DFT results

crystal; space group; case; method; remark; result
ordered Ba0.5Sr0.5Cu; P4/mmm, tetragonal; using the BaSrZn2 cell parameters; PBEsol+D3(BJ); -; "density of states within about 0.2 eV of the Fermi level 0.902 states/eV per atom; mean Fermi velocity 4.102 10⁵ m/s"
Sc2Zr2Ag; I4/mmm, tetragonal; -; rev-vdW-DF2; -; density of states within about 0.2 eV of the Fermi level 1.336 states/eV per atom
V2CIn; P6_3/mmc, hexagonal; -; DFT (PBEsol); -; density of states within about 0.2 eV of the Fermi level 0.620 states/eV per atom
ThSiSe; I4/mmm, tetragonal; under +3% shear between [110] and [001]; optB88-vdW; -; density of states within about 0.2 eV of the Fermi level 0.170 states/eV per atom
BaBiSe3; Imma, orthorhombic; -; r2SCAN meta-GGA; -; density of states within about 0.2 eV of the Fermi level 0.210 states/eV per atom
TaVAu6; Cmmm; -; PBEsol+SOC; -; "density of states within about 0.2 eV of the Fermi level 0.742 states/eV per atom; largest spin moment on one atom 2.131 μB; largest orbital moment on one atom, in size 0.032 μB"
YGe3; Cmcm, orthorhombic; (010) biaxial strain, ε = +0.8%; r2SCAN meta-GGA; -; "density of states within about 0.2 eV of the Fermi level 0.302 states/eV per atom; energy relative to the unstrained cell 1.357 meV/atom; mean in-plane stress, positive in tension 1.317 GPa"
Mg2ScZrAu2Cu2; P-4m2, tetragonal; using the Mg2ScZrAu2Ag2 cell parameters; rSCAN; -; density of states within about 0.2 eV of the Fermi level 0.591 states/eV per atom
CoB; Pnma, orthorhombic; (010) biaxial strain, ε = -1.5%; HSEsol; -; "density of states within about 0.2 eV of the Fermi level 0.035 states/eV per atom; energy relative to the unstrained cell 6.388 meV/atom; mean in-plane stress, positive in tension -9.566 GPa"
NbSnS2Se2; P-3m1, trigonal; +2.4% equibiaxial strain in (0001), other strain components zero; rVV10; -; "density of states within about 0.2 eV of the Fermi level 0.466 states/eV per atom; energy relative to the unstrained cell 12.04 meV/atom; mean in-plane stress, positive in tension 3.285 GPa"
Zn3PdAg; C2/c; on the lattice of Ni3PdAg; HSE06 hybrid DFT; -; density of states within about 0.2 eV of the Fermi level 0.216 states/eV per atom
Ti2Ru3PtAl2; I-4m2, tetragonal; -; vdW-DF3-opt1; -; density of states within about 0.2 eV of the Fermi level 0.085 states/eV per atom
A15 Ta3Au; -; -; HSE12; -; density of states within about 0.2 eV of the Fermi level 0.883 states/eV per atom
YbNi4Cd; F-43m, cubic; (111) biaxial strain, ε = -2%; HSE06 hybrid DFT; -; "density of states within about 0.2 eV of the Fermi level 0.542 states/eV per atom; energy relative to the unstrained cell 8.150 meV/atom; mean in-plane stress, positive in tension -4.896 GPa"
Mo2Ge3; I4/mmm, tetragonal; -; optPBE-vdW; -; density of states within about 0.2 eV of the Fermi level 0.646 states/eV per atom
ordered PbGe0.25Sn0.75; Cm, monoclinic; -; HSE06 hybrid DFT; -; density of states within about 0.2 eV of the Fermi level 0.123 states/eV per atom
SrPdIn; P-6m2, hexagonal; -; DFT (PBEsol); -; "density of states within about 0.2 eV of the Fermi level 0.669 states/eV per atom; mean Fermi velocity 5.487 10⁵ m/s; shear modulus (Hill average) 9.17 GPa; Young's modulus (Hill average) 25.87 GPa; elastic constant C11 87.78 GPa; elastic constant C12 82.97 GPa"
SrCu2Ga; C2/m, monoclinic; -; mBEEF; -; "density of states within about 0.2 eV of the Fermi level 0.446 states/eV per atom; mean Fermi velocity 6.727 10⁵ m/s"
Nb2IrCo3; R-3m, rhombohedral; using the Zr2IrCo3 cell parameters; DFT-LDA; -; "density of states within about 0.2 eV of the Fermi level 1.691 states/eV per atom; spin polarisation near the Fermi level -6.06 %; largest spin moment on one atom 0.321 μB"
L12 Pt3In; Pm-3m; -0.8% biaxial strain in the (111) plane; r2SCAN-L; -; "density of states within about 0.2 eV of the Fermi level 0.772 states/eV per atom; mean Fermi velocity 3.956 10⁵ m/s; energy relative to the unstrained cell 2.049 meV/atom; mean in-plane stress, positive in tension -2.542 GPa"
Nb4Ir; I4/m, tetragonal; -; DFT (PBEsol); -; "density of states within about 0.2 eV of the Fermi level 0.636 states/eV per atom; shear modulus (Hill average) 81.50 GPa; Young's modulus (Hill average) 217.7 GPa; elastic constant C11 337.7 GPa; elastic constant C12 161.0 GPa; elastic constant C13 166.6 GPa"
Sr2Mg2Ag2Si3Ge; C2, monoclinic; -; rev-vdW-DF2; -; density of states within about 0.2 eV of the Fermi level 0.233 states/eV per atom
Ta2CoRu5; I4/mmm; at 3 GPa; r2SCAN meta-GGA; -; density of states within about 0.2 eV of the Fermi level 1.031 states/eV per atom
YC2; P6/mmm, hexagonal; using the YB2 cell parameters; HSE06 hybrid DFT; -; "density of states within about 0.2 eV of the Fermi level 0.384 states/eV per atom; mean Fermi velocity 7.409 10⁵ m/s"
VNbMoP3; R3; +1.6% biaxial strain in the (0001) plane, other dimensions held; r2SCAN meta-GGA; -; "density of states within about 0.2 eV of the Fermi level 0.500 states/eV per atom; energy relative to the unstrained cell 8.793 meV/atom; mean in-plane stress, positive in tension 5.881 GPa"
Ti3RePd2; P4/mmm, tetragonal; -; r2SCAN meta-GGA; -; density of states within about 0.2 eV of the Fermi level 0.917 states/eV per atom
CaZn2Ga4; I4/mmm, tetragonal; -; DFT-LDA; -; density of states within about 0.2 eV of the Fermi level 0.286 states/eV per atom
TiAgGa; P4/nmm, tetragonal; -; r2SCAN meta-GGA; -; "density of states within about 0.2 eV of the Fermi level 0.653 states/eV per atom; Drude plasma energy (mean over directions) 3.628 eV; Drude plasma energy (in the basal plane) 3.882 eV; Drude plasma energy (along c) 3.058 eV; resistivity times mean free path, ρλ (mean over directions) 13.94 10⁻¹⁶ Ω m²; resistivity times mean free path, ρλ (in the basal plane) 11.97 10⁻¹⁶ Ω m²"
V3W; P4/mmm, tetragonal; -; r2SCAN meta-GGA; -; "density of states within about 0.2 eV of the Fermi level 1.361 states/eV per atom; mean Fermi velocity 4.021 10⁵ m/s; Drude plasma energy (mean over directions) 7.445 eV; Drude plasma energy (in the basal plane) 7.338 eV; Drude plasma energy (along c) 7.654 eV; resistivity times mean free path, ρλ (mean over directions) 4.481 10⁻¹⁶ Ω m²"
TiAs; P-6m2, hexagonal; (0001) biaxial strain, ε = -3%; DFT (PBEsol); -; "density of states within about 0.2 eV of the Fermi level 0.902 states/eV per atom; mean Fermi velocity 2.518 10⁵ m/s; spin polarisation near the Fermi level -27.16 %; largest spin moment on one atom 0.456 μB; energy relative to the unstrained cell 16.20 meV/atom; mean in-plane stress, positive in tension -4.960 GPa"
B2 FeSi; -; +3% equibiaxial strain in (001), other strain components zero; TPSS; doubtful; "density of states within about 0.2 eV of the Fermi level 0.340 states/eV per atom; mean Fermi velocity 1.782 10⁵ m/s"
Hf3Ti2In; Cmmm; at 3 GPa; DFT (PBEsol); -; density of states within about 0.2 eV of the Fermi level 1.216 states/eV per atom